## Fe3Mn8Nb (P3m1, no. 156)
r²SCAN results
remark: doubtful: it relaxed to a cell whose proportions differ from the given one's by over 8%
density of electronic states g(E) within roughly 0.4 eV on either side of the Fermi level: 0.754 states/eV per atom
spin polarization P close to the Fermi level: -20.98 %
shear modulus (VRH average): 78.12 GPa
aggregate Young's modulus Y (VRH): 174.4 GPa
elastic tensor component C11: 171.4 GPa
elastic tensor component C12: 8.76 GPa

## BiCu2BSe4 (Ama2, no. 40)
r²SCAN results
density of electronic states g(E) within roughly 0.4 eV on either side of the Fermi level: 0.152 states/eV per atom

## AlCuAu2Te4 (Aem2, no. 39), at 1 gigapascals
LDA results
density of electronic states g(E) within roughly 0.4 eV on either side of the Fermi level: 0.518 states/eV per atom

## VAg3Sc3Se8 (R-3m, no. 166)
HSE results
density of electronic states g(E) within roughly 0.4 eV on either side of the Fermi level: 0.335 states/eV per atom
spin polarization P close to the Fermi level: 18.22 %
maximum local spin moment: 1.914 μB

## Ni8RhW2 (C2/m, no. 12)
HSE results
density of electronic states g(E) within roughly 0.4 eV on either side of the Fermi level: 0.574 states/eV per atom

## Ru3FeCa2Si2P2 (C2, no. 5)
r²SCAN results
density of electronic states g(E) within roughly 0.4 eV on either side of the Fermi level: 0.492 states/eV per atom

## V11Cu (Immm)
HSE results
remark: doubtful: the average over energy may be far from the value at the Fermi level itself, and can even change the other way
density of electronic states g(E) within roughly 0.4 eV on either side of the Fermi level: 0.851 states/eV per atom

## SrMoW5S8 (P1), at 5 GPa
GGA-PBEsol results
density of electronic states g(E) within roughly 0.4 eV on either side of the Fermi level: 0.461 states/eV per atom

## Pt8Co4Fe (C2/m, no. 12), at 8 gigapascals
HSE results
density of electronic states g(E) within roughly 0.4 eV on either side of the Fermi level: 0.397 states/eV per atom
spin polarization P close to the Fermi level: -30.05 %
maximum local spin moment: 3.653 μB

## Sn4V (I-42m, no. 121), +2% strain applied along the [100] axis
r²SCAN results
density of electronic states g(E) within roughly 0.4 eV on either side of the Fermi level: 0.406 states/eV per atom
maximum local spin moment: 1.944 μB

## NiV6P (P-3, no. 147)
r²SCAN results
density of electronic states g(E) within roughly 0.4 eV on either side of the Fermi level: 1.019 states/eV per atom
total-energy difference E − E(ordered Pm-3): -20.73 meV per atom

## GaAlAg2Mg12 (Cmmm, no. 65)
mBEEF results
density of electronic states g(E) within roughly 0.4 eV on either side of the Fermi level: 0.369 states/eV per atom

## V2Pd (Fmmm)
r²SCAN results
density of electronic states g(E) within roughly 0.4 eV on either side of the Fermi level: 1.002 states/eV per atom

## Co9Zr2Hf (R-3m, no. 166)
HSE results
density of electronic states g(E) within roughly 0.4 eV on either side of the Fermi level: 0.775 states/eV per atom

## Pd3La (P6_3/mmc, no. 194)
r²SCAN results
density of electronic states g(E) within roughly 0.4 eV on either side of the Fermi level: 0.352 states/eV per atom

## Ti2W3Si2C7 (R3m, no. 160), at 3 gigapascals
BEEF-vdW results
remark: doubtful: the average over energy may be far from the value at the Fermi level itself, and can even change the other way
density of electronic states g(E) within roughly 0.4 eV on either side of the Fermi level: 0.404 states/eV per atom

## ReMo3S6Te2 (Imm2, no. 44), +1.5% biaxial (010) strain at constant perpendicular cell length
r2SCAN+D3(BJ) results
density of electronic states g(E) within roughly 0.4 eV on either side of the Fermi level: 0.323 states/eV per atom
strain-induced change in total energy: 5.394 meV per atom
average in-plane stress (tensile positive): 2.978 GPa

## CoNi7B4 (Amm2), +1% uniaxial strain along [001]
GGA-PBEsol results
density of electronic states g(E) within roughly 0.4 eV on either side of the Fermi level: 0.725 states/eV per atom
spin polarization P close to the Fermi level: -6.38 %
maximum local spin moment: 0.444 μB
strain-induced change in total energy: 0.979 meV per atom
longitudinal stress in uniaxial tension (+) or compression (−): 3.599 GPa

## Pd9Co2Mn (P4/mmm, no. 123), in the MnCo2Ni9 lattice
TM results
density of electronic states g(E) within roughly 0.4 eV on either side of the Fermi level: 0.943 states/eV per atom
spin polarization P close to the Fermi level: -13.34 %
maximum local spin moment: 3.295 μB

## Zr3HfSe6Te2 (P3m1, no. 156), at 4.5 gigapascals
r2SCAN+D3(BJ) results
density of electronic states g(E) within roughly 0.4 eV on either side of the Fermi level: 0.200 states/eV per atom

## Al11Cr4 (P-1, no. 2), at 12 gigapascals
rSCAN results
remark: doubtful: the cells may differ in a second way, such as a distortion that only some of them made, so their differences needn't come from the stated change
density of electronic states g(E) within roughly 0.4 eV on either side of the Fermi level: 0.388 states/eV per atom
spin polarization P close to the Fermi level: -22.90 %
maximum local spin moment: 0.998 μB

## CuLa4O7 (C2/m, no. 12), at 20 gigapascals
WC results
density of electronic states g(E) within roughly 0.4 eV on either side of the Fermi level: 0.058 states/eV per atom

## W3Zr3C5 (Cm, no. 8), +2% equibiaxial strain in (001)
r²SCAN results
density of electronic states g(E) within roughly 0.4 eV on either side of the Fermi level: 0.372 states/eV per atom
strain-induced change in total energy: 13.21 meV per atom
average in-plane stress (tensile positive): 8.357 GPa

## Ni4Hf3Ge4 (Immm, no. 71)
rSCAN results
density of electronic states g(E) within roughly 0.4 eV on either side of the Fermi level: 0.374 states/eV per atom